Calculated properties

[NbO(C₃H₂O₄)(C₃H₃O₄)(H₂O)₂] dissolved in water, distorted pentagonal bipyramidal, singlet, ligand bound by 4 carboxyl O, protonated at carboxyl O; ligand, in any protonation state: malonate
functional: B3LYP-D4/C-PCM with no outer waters
shortest niobium–carboxyl oxygen bond length: 2.023 Å
greatest interatomic distance between niobium and a carboxyl oxygen bonded to it: 2.235 Å
d(Nb–O_oxo): 1.714 Å
length of the shortest Nb–OH₂ bond: 2.218 Å
longest Nb–O(H2O) bond: 2.364 Å